Compound & Case & Functional & Remark & Result \\
\hline
InSe (0001) [P$\bar{6}$m2] deposited on Al$_{2}$TiO$_{5}$ (010) [Cmcm] & - & r2SCAN+rVV10 & - & interfacial work of separation 0.30 J/m2; shortest film–substrate distance 3.10 Å; interface dipole barrier 0.04 eV \\
ZnTe/CdS$_{0.25}$Se$_{0.75}$ heterostructure, pseudomorphic on ZnTe(001) & - & HSE06 + SOC & - & conduction band offset ΔE$_{c}$ (positive if lower in the first layer) -1.364 eV; valence band offset ΔE$_{v}$ (positive if lower in the second layer) 0.872 eV; calculated bandgap of the first layer 1.989 eV; calculated bandgap of the second layer 1.497 eV \\
Ta$_{3}$Sn/AlGaN$_{2}$ (10$\bar{1}$0) interface & - & r2SCAN & - & interfacial energy per unit area (γ$_{int}$) 1.32 J/m2 \\
Ba0.5Pb0.5TiO3/Y0.5Bi0.5Al0.25Sc0.75O3 on LSAT(001) & - & a dielectric-dependent hybrid + SOC & this method failed a lab check: barrier for electrons & conduction band offset ΔE$_{c}$ (positive if lower in the first layer) 1.686 eV \\
Si→As substitution at the CoSi$_{2}$(001)/Si(001) interface (0.5 ML Co model) & 1.69×10¹⁴ atoms/cm² & HSE06 & a nearly equal site gives another shift; the contact is strongly strained; the reference site may not be converged; an idealized interface; the same calculation in r2SCAN failed its lab check & segregation energy from bulk Si -0.78 eV; interface segregation energy with respect to a bulk-like site in CoSi$_{2}$ -0.78 eV; solute partitioning energy from silicon into CoSi$_{2}$ 0.00 eV \\
KNbO$_{3}$ (100) [Amm2] deposited on PbS (100) [Fm$\bar{3}$m] & - & r2SCAN+rVV10 & - & interfacial work of separation 0.40 J/m2; shortest film–substrate distance 2.63 Å; interface dipole barrier -1.59 eV \\
Pd (111) bonded to Li$_{3}$PO$_{4}$ (110) & - & r2SCAN+rVV10 & - & interfacial separation 2.25 Å \\
NbN (10$\bar{1}$1) [P$\bar{6}$m2]/MgNb$_{2}$O$_{6}$ (100) [Pbcn] interface & - & r2SCAN+rVV10 with HSE06 band edges & this method failed a lab check: a barrier's change between two metals on one substrate & n-SBH 1.05 eV; p-SBH 4.13 eV \\
Nb2AlC on ZnO(0001) & - & r2SCAN with HSE06 band edges & this method failed its lab check & n-SBH 0.01 eV; p-SBH 2.49 eV \\
Ia-3 La2O3(110) on Pm-3m BaSnO3(110) & - & r2SCAN+rVV10 & - & interfacial work of separation 1.08 J/m2; shortest film–substrate distance 2.40 Å; interface dipole barrier -1.04 eV \\
Ca$_{4}$Bi$_{2}$O (001) [I4/mmm] deposited on SnO$_{2}$ (100) [P4$_{2}$/mnm] & - & r2SCAN+rVV10 & - & interfacial work of separation 1.42 J/m2; shortest film–substrate distance 2.15 Å; interface dipole barrier -2.30 eV \\
ZrRu (111) [Pm$\bar{3}$m] deposited on Mg$_{4}$Nb$_{2}$O$_{9}$ (0001) [P$\bar{3}$c1] & - & r2SCAN+rVV10 & this method failed a lab check: work of separation & interfacial work of separation 1.78 J/m2 \\
P42/mnm IrO2(110) on Fm-3m MgO(100) & - & r2SCAN+rVV10 & this method failed a lab check: work of separation & interfacial work of separation 1.02 J/m2 \\
Be (0001) bonded to β-silicon nitride-type Si$_{3}$N$_{4}$ (10$\bar{1}$0) & - & r2SCAN+rVV10 with HSE06 band edges & - & n-SBH 3.84 eV \\
P63mc AlN(10-10) on P3121 Te(10-10) & - & r2SCAN+rVV10 & - & interfacial work of separation 0.73 J/m2; shortest film–substrate distance 2.07 Å; interface dipole barrier 0.17 eV \\
ScSi (001) [Cmcm] deposited on SiO$_{2}$ (10$\bar{1}$0) [P3$_{2}$21] & - & r2SCAN+rVV10 & - & shortest film–substrate distance 1.76 Å \\